DFT results

[ωB97X-D3(BJ)] saddle point for the gas-phase TaI5 + GeH4 → TaHI4 + GeH3I ligand-exchange reaction, singlet path: distance between the Ge and I atoms of the bond being made = 2.78 Å, Mayer bond order of the developing germanium–iodine bond = 0.56